First-principles data

The reaction [C6H6N]* + HfCl4 → Cl* + [C6H6N]HfCl3 at a full inhibitor layer of aniline (bound by aniline + OH* → C6H6N* + H2O; 3.3 per nm²), less one molecule per cell, on (0001)-oriented hexagonal La$_2$O$_3$ with a hydroxyl-terminated surface carrying 10.0 OH sites per nm² (1.20 nm² cell) was studied in HSE06-D3(BJ)//r2SCAN+rVV10 (remark: not checked against measurements; in the adsorbed product the ligand only bridges to the surface; the slab has a lower form; the surface has many forms, and lower ones may exist), where its reaction energy (from the separated reactants to the adsorbed products) equals -1.89 eV. Within HSE06-D3(BJ)//r2SCAN+rVV10, the reaction O-H* + MoCp2H2 → O-MoH(C5H5)2* + H2 (MoCp2H2 = bis(cyclopentadienyl)dihydridomolybdenum) on amorphous HfO$_2$ surface bearing 6.7 OH groups per nm² (1.19 nm² cell) (remark: not checked against measurements; one patch of a glass that a learned potential made) is found to have a reaction energy (from the separated reactants to the adsorbed products) of -0.17 eV, a reaction energy (from the separated reactants to the separated products) of -0.10 eV, a reaction energy (from the separated reactants to the separated products, with the surface annealed) of -0.26 eV and a desorption energy of the gaseous product of 0.07 eV. The reaction Hf(MeCp)2Me2 → C14H19Hf* + H* (by C-H scission, on the surface's metal atoms; Hf(MeCp)2Me2 = dimethylbis(methylcyclopentadienyl)hafnium) on bare (100) face of TiN (1.78 nm² cell) was studied in RPBE//r2SCAN+rVV10 (remark: not checked against measurements; other bonds change too), where its reaction energy (from the separated reactants to the adsorbed products, with the surface annealed) equals 1.22 eV. Within optB88-vdW//r2SCAN+rVV10, the reaction MoCl5 → MoCl4* + Cl* at a full inhibitor layer of butylphosphonic acid (bound by BuPO3H2 → PC4H10O3* + H*; 2.8 per nm²) on OH-covered wurtzite CoO(0001) (5.7 bridging OH/nm²) as a model for the native oxide on Co (1.40 nm² cell) (remark: not checked against measurements; a product has no bond to the surface, and might desorb; other bonds change too; this method nearly closes the oxide's gap) is found to have a reaction energy (from the separated reactants to the adsorbed products) of -2.15 eV. The reaction Mo(PhEt)(PhEt·H)* + H2 → Mo(PhEt·H)(H2)* + PhEt on amorphous Al2O3 with 7.2 OH per nm², carrying the product of O-H* + Mo(PhEt)2 → O-Mo(PhEt)(PhEt·H)* (2.22 nm² cell) was studied in r2SCAN+rVV10 (remark: not checked against measurements; one patch of a glass that a learned potential made; the slab has a lower form), where its reaction energy (from the separated reactants to the separated products) equals 2.18 eV. The reaction MoF6 → MoF4* + F* + F* at a full inhibitor layer of bis(dimethylamino)dimethylsilane (bound by SiMe2(NMe2)2 → SiC6H17N2* + ½ H2; 2.0 per nm²) on pristine Mo(110) (1.54 nm² cell) was studied in optB88-vdW//r2SCAN+rVV10 (remark: not checked against measurements; the inhibitors move aside, over an unknown barrier), where its reaction energy (from the separated reactants to the adsorbed products) equals -3.78 eV. Within rev-vdW-DF2//r2SCAN+rVV10, the reaction [C6H6N]* + MoO2Cl2 → Cl* + [C6H6N]MoO2Cl* at a full inhibitor layer of aniline (bound by aniline → C6H6N* + ½ H2; 2.7 per nm²) on pristine W(110) (1.48 nm² cell) (remark: not checked against measurements) is found to have a reaction energy (from the separated reactants to the adsorbed products) of -0.63 eV. The reaction O-H* + Ru(cymene)(chd) → O-Ru(cymene)(chd·H)* (Ru(cymene)(chd) = (1,3-cyclohexadiene)(p-cymene)ruthenium) on a-MoO$_3$ surface (4.1 OH nm⁻²) representing the native oxide of molybdenum (1.46 nm² cell) was studied in optB88-vdW//r2SCAN+rVV10 (remark: not checked against measurements; one patch of a glass that a learned potential made), where its reaction energy (from the separated reactants to the adsorbed products, with the surface annealed) equals -1.50 eV. The reaction [C7H7N]H* + Ru(EtCp)2 → [C7H7N]Ru(EtCp)* + EtCpH (Ru(EtCp)2 = bis(ethylcyclopentadienyl)ruthenium) at a full inhibitor layer of p-toluidine (bound by toluidine → C7H8N* + ½ H2; 4.0 per nm²), less one molecule per cell, on bare Cu(111) (1.48 nm² cell) was studied in optB88-vdW//r2SCAN+rVV10 (remark: not checked against measurements; a spectator ligand has slipped on or left its metal), where its reaction energy (from the separated reactants to the adsorbed products) equals 0.81 eV. Within r2SCAN+rVV10, the reaction [C4H9S]* + Ru(tmm)(CO)3 → [C4H9S]Ru(tmm)(CO)2* + CO (Ru(tmm)(CO)3 = tricarbonyl(trimethylenemethane)ruthenium) at a full inhibitor layer of butanethiol (bound by BuSH + NH2* → C4H9S* + NH3; 3.4 per nm²), less one molecule per cell, on silicon (100)-(2×1) surface in which every dimer carries one NH$_2$ group and one hydrogen atom (NH$_2$ always on the same side of the row) (1.18 nm² cell) (remark: not checked against measurements) is found to have a reaction energy (from the separated reactants to the adsorbed products) of 0.96 eV. The reaction N-H* + Ni(dmap)2 → N-Ni(dmap)* + Hdmap (Ni(dmap)2 = bis(1-dimethylamino-2-propoxo)nickel) on amorphous Si$_3$N$_4$ with 4.3×10¹⁴ cm⁻² NH$_2$ and 4.3×10¹⁴ cm⁻² NH (2.33 nm² cell) was studied in optB88-vdW//r2SCAN+rVV10 (remark: not checked against measurements; a structure isn't fully relaxed; its edge-sharing tetrahedra may be unusually reactive; one patch of a glass that a learned potential made; the slab has a lower form), where its reaction energy (from the separated reactants to the adsorbed products) equals -0.27 eV and its desorption energy of the gaseous product equals 0.98 eV. The reaction O-H* + Cu(dmap)2 → O-Cu(dmap)* + Hdmap (Cu(dmap)2 = bis(1-dimethylamino-2-propoxo)copper) at a full inhibitor layer of (dimethylamino)trimethylsilane (bound by SiMe3(NMe2) + H* → SiC3H9* + C2H7N; 2.8 per nm²), less one molecule per cell, on amorphous SiO$_2$ surface bearing 4.1 OH groups per nm² (1.45 nm² cell) was studied in optB88-vdW//r2SCAN+rVV10 (remark: not checked against measurements; one patch of a glass that a learned potential made; the slab has a lower form), where its reaction energy (from the separated reactants to the separated products) equals 0.14 eV.